First-principles data

gaseous SeHI, name: hydridoiodoselenium by ωB97M-V//ωB97X-D3(BJ) -> I 5p contribution to the orbital occupied by the extra electron at the optimized anion geometry 51 %, Se 4p contribution to the orbital occupied by the extra electron at the optimized anion geometry 46 %, excess-electron orbital RMS radius (optimised anion) 2.3 Å
wurtzite GaN with Zn on 16.7% of the cation sites and Zr on 16.7% of the cation sites, (0001) film at 0% biaxial strain, one quasi-random Ga32Zn8Zr8N48 cell, single domain by DFT (r2SCAN) (remark: not checked against measurements) -> piezoelectric constant e33 1.66 C m⁻², piezoelectric constant e31 -0.49 C m⁻², piezoelectric constant e15 -0.26 C m⁻², thin-film piezoelectric stress constant e31,f (clamped) -1.19 C m⁻²
Ni3 cluster adsorbed on Si(111) with 1 ML H (H to top Si atom ratio of 1:1), most stable structure found, including reactions with the surface by DFT (PBEsol) (remark: the same calculation in r2SCAN+rVV10 missed its lab check; it reacts with the surface, and a lower structure may well be missing) -> E_form per atom (vs. bulk metal) 0.56 eV, Eb = (E_slab + n E_atom − E_cluster/slab)/n 4.90 eV
amorphous SiO2 with 4.1 OH groups/nm², N atom (in C11H24HfN3; bonded to 2 C and Hf; one of 2 alike) of reacted HfCp(NMe2)3 (turned into C11H24HfN3 (with H from the slab, on O)), 0.69 nm⁻² coverage by r2SCAN+rVV10 (remark: one small patch, and a learned potential made the glass; the surface is metastable, as it has a lower form; other products may be lower) -> length of the shortest nitrogen–carbon bond 1.45 Å, longest N–C bond length 1.46 Å, length of the N–Hf bond 2.05 Å, height z (z = 0 at the top heavy atom of the adsorbate-free surface) 1.2 Å
first transition state in the aqueous cleavage of the Si-N bond of Si(NH2)3-NHSi(OH)3 (a cluster model of silicon nitride) by water, 3 further explicit waters, in pure water, associative path; at this point: Si-O forms and H transfer by B3LYP-D4/C-PCM -> length of the Si–N bond to the leaving group 1.718 Å, magnitude of the imaginary vibrational frequency 141 cm-1, interatomic distance r(Si-O) for the developing bond 2.346 Å, ∠(forming bond, bond to LG) 84 degrees
Si2 W1 (I4/mmm, #139), B trapped at a vacancy of W, B coordination: 4 Si + 3 W by DFT (r2SCAN) -> lowest of the three local vibrational mode energies of B (host atoms fixed) 63 meV, energy quantum of the second-highest of the three localised boron vibrations with the host held fixed 85 meV, ħω_max of the three B modes (fixed host) 91 meV
amorphous In-Ga oxide (In:Ga = 3:1), O atom (neighbours In at 2.12 Å (which has 5 O), In at 2.14 Å (5 O), In at 2.16 Å (6 O), In at 2.34 Å (7 O)), defect-free, quenched sample 1, 1 eV broadening, energy scale calibrated to ZnO's measured peak by r2SCAN with half a core hole (remark: such values missed their lab check; a learned potential made the glass) -> X-ray absorption onset E_onset at the O K edge (0.25 Mb criterion) 531.41 eV, centroid energy of the O K-edge absorption spectrum between 528 and 548 eV 538.57 eV, X-ray absorption peak energy Ep (O K edge, 1st of 2 peaks) 533.5 eV, energy of the 2nd of 2 maxima in the oxygen K-edge X-ray absorption spectrum 539.1 eV
the reaction cyclo[CH(SiCl2)CHCHCHCH]* → cyclo[CH(SiCl)CHCHCHCH]* + Cl* on Ni/Si-terminated NiSi(111) by r2SCAN+rVV10//rev-vdW-DF2 (remark: not checked against measurements) -> ΔE_rxn (species adsorbed separately) -0.31 eV